Simulation summary

cubic Ba₂SmNbO₆ (110) surface in No. 225, terminated by 2 O, with Ba₂SmNbO₂ beneath, from the bulk band edges; r²SCAN (remark: 4f levels left out); ionisation energy: 5.85 eV